Simulation summary

With HSE06 on r2SCAN geometries, we obtain for an O atom (bonded to 4 Zn; 3.75 Å from the defect) at an O vacancy (charge +2; the missing O was bonded to 2 Ga and 2 Zn; nearest metals Zn at 2.4 Å, Ga at 2.4 Å, Zn at 2.5 Å, Ga at 3.0 Å and Zn at 3.1 Å) in amorphous InGaZnO_x (In/Ga/Zn molar ratio 1/3/6) (remark: such values missed their lab check; a learned potential made the glass) an oxygen-17 quadrupolar coupling C_Q of 2.44 MHz.

Calculations on a C atom (in C2H6AlO3; bonded to 2 H, O and Al) of the adsorbed product of the step O-AlMe2* + O3 → O-AlMe(CH2-OOOH)* (earlier: AlMe3 monomer binds at O-H and loses Me as CH4) on hydroxylated α-Al2O3(0001), with 15.3 bridging OH per nm² (coverage 0.73 per nm²) with HSE06 ΔSCF on r2SCAN+rVV10 geometries (remark: its lab check passed, but had no case like this; the product may have lower forms) yield a binding energy E_b of the carbon 1s level with respect to the vacuum level of the surface without adsorbates (calibrated to one measured line) of 288.91 eV.

Calculations on N at the asymmetric 60° grain boundary (-9 3 4)/(-5 -1 20) in C11b MoSi2 (lowest arrangement found, 3.32 solute atoms per nm²) with r²SCAN (remark: not checked against measurements; the solute changed the boundary's structure) yield a ⟨E_seg⟩ per solute atom (from its most stable bulk MoSi2 site, negative if bound) of -3.51 eV.

Calculations on the reaction Ge-H* + TiCl4 → Ge-TiCl3* + HCl (ligand exchange on a hydrogen-ended surface) on Ge(100)-(2×1)-H with singly H-terminated dimer atoms (1.28 nm² cell) with transition-state theory on HSE06-D3(BJ)//r2SCAN+rVV10 (remark: not checked against measurements) yield a log10(rate/s⁻¹) per free site from the gas at 1 Torr, 100 °C of -7.1, a log10(rate/s⁻¹) per free site from the gas at 1 Torr, 200 °C of -5.2, a log10(rate/s⁻¹) per free site from the gas at 1 Torr, 300 °C of -3.9, a log10(rate/s⁻¹) per free site from the gas at 1 Torr, 400 °C of -3.0, a log k (base 10, s⁻¹) referenced to the adsorbed state, T = 100 °C of -3.8 and a log k (base 10, s⁻¹) referenced to the adsorbed state, T = 200 °C of -0.3.

Calculations on the transition state for the gas-phase protolysis reaction MoOF4 + N2H4 → MoO(NH2NH)F3 + HF (singlet path) with ωB97X-D3(BJ) yield an imaginary frequency magnitude of 806 1/cm and an overall charge on the first reactant's atoms by Hirshfeld (stockholder) partitioning of -0.39 e.

With HSE06, we obtain for a gallium interstitial in wurtzite gallium nitride in P6_3mc, no. 186 (net spin 1 μB at charge +2 and 0 μB at charge +1) (remark: such values missed their lab check) a Franck–Condon shift d_FC in charge state +2, from the geometry of charge state +1 of 0.99 eV and a Franck–Condon shift d_FC in charge state +1, from the geometry of charge state +2 of 0.93 eV.

Calculations on hydroxylated wurtzite ZnO(0001), with 5.6 bridging OH per nm², after adsorbing 1.8 HCl per nm² (1.08 nm² cell) with r2SCAN+rVV10 (remark: a rebuilt layer, which a real surface needn't reach; from a provisional projection; the polar slab has an unscreened field) yield an arithmetic mean of the H-O ICOHP over added H atoms bonded to 1 O of -8.83 eV and an ICOBI_avg (H–O) for added H with 1 H–O bonds of 0.70.

With r2SCAN ΔSCF on r2SCAN+rVV10 geometries, we obtain for a C atom (in C11H24N3Zr, which has no bond to the surface; bonded to 3 H and N; C-N 1.45 Å; one of 5 alike) of reacted ZrCp(NMe2)3 (turned into C11H24N3Zr (with H from the slab, with no bond to the surface)) on Ru(0001), with a full layer of H in fcc hollows (coverage 0.99 per nm²) (remark: not checked against measurements; other products may be lower) an initial-state part of the C 1s shift (relative to C bonded to 3 H and N in gaseous ZrCp(NMe2)3, after adding the adsorbate-free surface's work function) of 2.39 eV.

With r²SCAN, we obtain for ruthenium in place of an tungsten atom in amorphous Ta40W35Si25 (mean over sites) (remark: a learned potential made the glass) a Bader charge of Ru of -1.08 e, an atoms-in-molecules (AIM) volume of Ru of 17.9 Å³, an on-site magnetic moment of Ru of 0.0 μB and a shortest interatomic distance from Ru of 2.40 Å.

With PBEsol on r2SCAN geometries, we obtain for slip by 1/2[1-10] on (111) in CdSe in F-43m (in the glide set) (remark: not checked against measurements) a γ_usf with in-plane atomic positions held fixed and relaxation along the plane normal of 1920 mJ/m².

Calculations on a Zn atom (neighbours O at 1.93, 1.99, 2.14 and 2.36 Å; H at 1.77 Å; nearest metal Zn at 2.88 Å; 1.77 Å from the defect) at an O vacancy holding one H (charge +1; as H on metal; the missing O was bonded to 2 In and 1 Zn; nearest metals Zn at 1.8 Å, In at 2.0 Å, In at 2.3 Å, In at 3.3 Å and Zn at 3.5 Å) in amorphous InGaZnO_x (In/Ga/Zn molar ratio 2/1/3) with LAK on r2SCAN geometries (remark: such values missed their lab check; a learned potential made the glass) yield a C_Q (e²qQ/h) of ⁶⁷Zn of -19.6 MHz and an asymmetry η_Q of the quadrupole coupling tensor of 0.60.

Calculations on a Cl atom (no bond to the surface; accepting 5 H bonds from N) of reacted HCl (split into Cl (with no bond to the surface) and H (on N)) on β-Si3N4(0001) surface with 6.0 NH2 and 6.0 NH groups per nm² (coverage 0.67 per nm²) with HSE06 ΔSCF on r2SCAN+rVV10 geometries (remark: not checked against measurements; other products may be lower) yield a Cl 2p3/2 binding energy shift relative to Cl bonded to H in gas-phase HCl of -6.12 eV.

With HSE06 on r2SCAN geometries, we obtain for an O atom (bonded to 1 Ga and 3 Zn; 3.73 Å from the defect) at an O vacancy (charge 0; the missing O was bonded to 2 In and 1 Ga; nearest metals Ga at 1.2 Å, In at 1.8 Å, In at 2.6 Å, Ga at 3.3 Å and Zn at 3.6 Å) in a-InGaZnO4 at a low density of 5.53 g/cm³ (remark: such values missed their lab check; a learned potential made the glass) an oxygen-17 quadrupolar coupling C_Q of 2.65 MHz.

With r2SCAN-D4//ωB97X-D3(BJ), we obtain for the gas-phase ion-pair dissociation e⁻ + CH2FI → CH2F⁺ + I⁻ + e⁻ (remark: not checked against measurements) a thermodynamic energy threshold E_thr at 0 K of 8.40 eV.

With DLPNO-CCSD(T)/CBS//B3LYP-D4 plus ωB97M-V/SMD solvation, we obtain for aqueous-phase scission of the gallium–phosphorus bond in Ga(OH)2(H2O)-PH2 (a molecular model for GaP) by HF (3 further explicit waters, etchant at 1 mol/L, a path on which the metal first binds the new group) (remark: this method missed its lab check; includes the metal's uptake of water; the metal may hold too few waters) a reactant-complex free energy at 25 °C, referenced to the free reactants of -2.6 kJ/mol, a Gibbs energy of the first transition state relative to the separated reactants (Ga-F forms, Ga-O breaks and 3 H transfers, 25 °C) of 33.2 kJ/mol, a Gibbs energy change at 25 °C from the separated reactants to the first intermediate (bond uncleaved, metal bearing a new group other than water) of -26.5 kJ/mol, a ΔG‡(TS2, H transfer) measured from the separated reactants at 25 °C of 50.8 kJ/mol, a G_rel of intermediate 2 after coordination of a new non-water ligand to the metal and before bond cleavage (25 °C, reference: separated reactants) of -5.2 kJ/mol and a Gibbs free energy of the product complex relative to the separated reactants at 25 °C of -26.6 kJ/mol.

Calculations on the aqueous half-reaction [Ce(C2O4)(H2O)6]²⁺ + e⁻ ⇌ [Ce(C2O4)(H2O)6]⁺ (ligand, in any protonation state: oxalate) with ωB97M-V/SMD//B3LYP-D4 with no outer waters and a literature proton hydration energy (remark: this method missed its lab check; the method's mean absolute error on like measurements is 0.49 V) yield a standard electrode potential relative to the standard hydrogen electrode (SHE) of 2.18 V.

With harmonic transition-state theory on r2SCAN+rVV10//rev-vdW-DF2, we obtain for Al(CH3)Br2(a) → AlBr2(a) + CH3(a) on the molybdenum (110) surface (remark: the same calculation in rev-vdW-DF2 missed its lab check on barriers; a lower path, on which other bonds change too, may exist; only an estimate, as no saddle converged; a reactant or product has no intact minimum) a log₁₀(k_−1/s⁻¹), reverse step, per site with θ = 1 for each reacting adsorbate, T = 300 °C of -11.6.

With ωB97X-D3(BJ), we obtain for gaseous Rh(SiH3)(CO)4⁺ (doublet, cation of: tetracarbonyl(silyl)rhodium) a stockholder (Hirshfeld) charge on Rh of 0.30 e, a summed Hirshfeld charge of the atoms in the silyl ligand of 0.09 e, a lowest sum of C and O Hirshfeld charges within one carbonyl ligand of 0.15 e, a most positive Hirshfeld charge on a single CO ligand of 0.16 e, a Hirshfeld spin on Rh of 0.72 and a Hirshfeld spin population on the SiH₃ ligand of 0.04.

With r2SCAN+rVV10, we obtain for wurtzite AlN co-doped with Zn (8.33% of cation sites) and Si (8.33% of cation sites) (stress-free, one quasi-random Al40Zn4Si4N48 cell, uniform polarization reversal through the layered hexagonal structure) a mean anion–cation relative displacement of 1.190 Å and a Z* of an anion averaged over its travel of -2.97 e.

With r2SCAN on r2SCAN+rVV10 geometries, we obtain for a surface N atom (bonded to 3 H and Al; donating an H bond to F, donating an H bond to N; 0.1 Å above the adsorbate-free surface's top heavy atom) beside the adsorbed product of the step N-H* + WF6 → N-WF5* + HF on AlN(10-10), with one NH2 on each top Al and one H on each top N (coverage 1.08 per nm²) (remark: the product may have lower forms) a Q_Bader of N (ground state) of -1.50 e and an atoms-in-molecules (AIM) charge on N with the core vacancy present and its charge counted of -1.43 e.

Calculations on the reaction Si(OH)3-SiH3 + HF (Si-Si cleavage, aqueous, Si cluster model) (2 further explicit waters, etchant at 1 mol/L, associative path) with B3LYP-D4/C-PCM (remark: this method missed its lab check) yield a free energy difference at 25 °C between the two points that fix the ωB97M-V barrier (upper minus lower) of 106.7 kJ/mol.

With RPBE//r2SCAN+rVV10, we obtain for the reaction La(CH3)2* + Cl* + CH4(g) → La(CH3)3* + HCl(g) at a top La atom (originally bonded to 8 Cl) on LaCl3 surface with (10-10) orientation (1.96 nm² cell) (remark: not checked against measurements) a reaction energy of the ligand's uptake of 3.35 eV.

With r2SCAN+rVV10, we obtain for Sn(tBu)(NMe2)3 adsorbed on α-cristobalite SiO2(101) with 4.9 single silanols per nm² (coverage 0.61 per nm², intact) a surface deformation energy of 0.53 eV, an adsorbate distortion energy of 0.20 eV, an interaction term of the adsorption energy, with adsorbate and surface in their deformed geometries of -2.07 eV and a nonlocal vdW term of the adsorption energy of -0.57 eV.

With r2SCAN + T-matrix and Boltzmann transport, we obtain for gallium replacing carbon in 4H-silicon carbide (4H polytype, hexagonal (h) C site, charge +2, 3 unpaired electrons, no free-carrier scattering, averaged over directions) (remark: this method missed its lab check on dopants that give free carriers; the defect's scattering is probably a little low; leaves out scattering by the defect's spin or reorientation) a defect density required to reduce the lattice thermal conductivity by 10% at 300 K of 1.6e+18 per cm³ and a defect density required to reduce the lattice thermal conductivity by 50% at 300 K of 4.9e+19 per cm³.